orthorhombic Na$_{3}$LiCl$_{4}$ (space group #44)
functional: AM05
remark: doubtful: it includes the strain energy of another functional's geometry
energy of mixing from LiCl and NaCl in the P63/mmc structure: 17.58 meV/atom

orthorhombic NaLiCl$_{2}$ (space group #38)
functional: PET-OMat-S (machine-learned potential)
remark: doubtful: the cell and its end members may not have kept one structure
energy of mixing from LiCl and NaCl in the P63/mmc structure: 44.50 meV/atom